First-principles data

diamond cubic Si [Fd-3m], Sb on Si's site, charge +1, no free-carrier scattering, 1e20 defects/cm³, 300 K, relaxation-time approximation by r2SCAN + T-matrix and Boltzmann transport (remark: this method missed its lab check on dopants that give free carriers) => ν at 50% cumulative κL 1.7 THz, cutoff phonon mean free path for 50% accumulation of κ_lat 610 nm
bare Ru(0001) surface, band of the wag of NH2 bonded to N and Ru (one mode per cell) at the reacting site after the step N2H4 → NHNH2* + H* (N2H4 dissociates at a bond to H), 1.0 nm² supercell by GGA-PBEsol (remark: such values missed their lab check in r2SCAN+rVV10; the product may have lower forms) => band position (harmonic approximation) 1021 cm-1
clean (100) facet of MgO, etch step PF3(g) → F (on 2 Mg) + PF2 (on 2 Mg and 1 O) (PF3 breaking its P-F bond), 1.41 nm² supercell by r2SCAN+rVV10 (remark: the saddle covers only a later part of the step; the saddle may be that of another motion; charges from the smooth valence density) => net Bader charge on the atoms originating from the gas at the transition state -0.23 e
TiO2 with a rutile-type crystal structure, (100) film strained 25% of the way to the lattice of RuO2, space group Pnnm, the ideal rutile cell's axes, single domain at 0 K and fixed strain by r2SCAN+rVV10 with PBEsol's Born charges and ε∞ (remark: this method missed its lab check; functionals disagree on whether it's polar; its symmetry isn't settled; undoped rutile TiO2 comes out much too soft) => out-of-plane differential permittivity averaged over fields from −1 to +1 MV/cm 258, P_ind normal to the film (E = 1 MV/cm) 22.74 μC/cm², energy density ∫E dP on charging to 1 MV/cm along the surface normal 9.53 J/cm³
P solute at the Σ9(221)[1-10] STGB in fcc Ir, solute coverage of one atom per 0.89 nm² by RPBE (remark: only its sign in r2SCAN was checked against measurements) => Rice-Wang change in work of separation per solute atom, solute at its most stable site on either fracture surface (negative if embrittling) -1.47 eV
amorphous multicomponent oxide with In, Ga and Zn cations in a mole ratio of 3:1:1, O atom (neighbours Ga at 1.89 Å (which has 4 O), Zn at 1.97 Å (3 O), Zn at 2.09 Å (5 O), In at 2.16 Å (5 O); 2.58 Å from the defect) at an O vacancy (charge +2; the missing O was bonded to 2 In and 2 Zn; nearest metals In at 2.2 Å, In at 2.3 Å, Zn at 2.4 Å, Zn at 2.8 Å and Zn at 3.0 Å), 1 eV line broadening, absolute energy scale set by the measured peak of ZnO by r2SCAN with half a core hole (remark: not checked against measurements; a learned potential made the glass) => maximum cross-section σ_max of the 1st of 2 O K-edge absorption peaks 1.22 Mb, O K-edge XANES peak height (absolute cross section, 2nd of 2 peaks) 1.06 Mb
an adatom of O on free-standing monolayer SnS (puckered) by r2SCAN+rVV10 + SOC (remark: one charge is never the lowest in HSE06 (negative U); such values missed their lab check) => (0/+) charge transition level above the VBM -0.09 eV, donor ionization energy (0/+) 1.87 eV, ε(+1/0) − E_vac -5.05 eV, acceptor ionization energy (−/0) 1.62 eV, (−/0) charge transition level below the CBM 0.16 eV, ε(0/-1) − E_vac -3.34 eV
interstitial O in amorphous Ga-Zn oxide (Ga:Zn = 1:5), at a site where it rests at charge 0 as a peroxide ion, with O bonded to Zn at 1.93 Å, Zn at 2.08 Å, and O bonded to Zn at 1.94 Å, Zn at 1.98 Å by DD-PBE0 (remark: a learned potential made the glass; not checked against measurements, and a related check on crystals missed; a single hole may be bound too weakly; one site in one model; a lower form of another sort isn't counted) => (−/0) charge transition level below the CBM 0.93 eV, acceptor ionization energy (−/0) 2.65 eV
gaseous AlHFCl, name: chlorofluorohydridoaluminium by binary-encounter-Bethe (BEB) theory on Hartree-Fock orbitals with an ωB97M-V threshold (remark: not checked against measurements) => peak total electron-impact ionisation cross-section 6.73 Å², electron energy E_max at peak ionization cross section 76 eV
gas-phase reaction AlMe2Cl + HF → AlMe2F + HCl by ωB97M(2)//PBE0-D3(BJ) (remark: not checked against measurements; the saddle lies below the separated products; the reactants first form a complex; the barrier from the reactants' complex may be much higher) => one-step enthalpic barrier at 298 K, measured from the isolated reactants -34.0 kJ/mol
Heusler Ni2ZnGe, J ∥ [1-10] on (110), single crystal, Fuchs-Sondheimer-type diffuse surfaces with p = 0 by r2SCAN + a Boltzmann size-effect model (remark: not checked against measurements; its bulk resistivity comes from a calculation that missed its lab check) => 295 K resistivity of a square nanowire, 5 nm × 5 nm cross-section 30.0 μΩ·cm, 295 K resistivity of a square nanowire, 10 nm × 10 nm cross-section 22.1 μΩ·cm, 295 K resistivity of a square nanowire, 20 nm × 20 nm cross-section 18.0 μΩ·cm
amorphous InGaZnO4 with a surface OH density of 6.9 nm⁻², surface Ga atom (bonded to 4 O, and to N of the adsorbate; 2.3 Å below the adsorbate-free surface's top heavy atom) beside intact adsorbed HNMe2, adsorbed at an areal density of 0.86/nm² by r2SCAN+rVV10 (remark: one small patch, and a learned potential made the glass; the surface is metastable, as it has a lower form) => minimum bond distance r_min(Ga–O) 1.86 Å, maximum Ga–O bond length 1.99 Å, gallium–nitrogen bond distance to the adsorbate 2.18 Å